Calculated properties

HfMoN2 (space group P-6m2, No. 187) by r2SCAN (remark: doubtful: it includes the strain energy of another functional's geometry) => energy of formation -1.01 eV per atom
WSn2 (space group P6222, No. 180) by PBEsol => energy of formation 0.41 eV per atom
lithium nickel phosphate (space group Pnma, No. 62) by PBE+U => energy of formation -2.38 eV per atom
Sc3AlN4 (space group Imm2) by LDA => energy of formation -2.04 eV per atom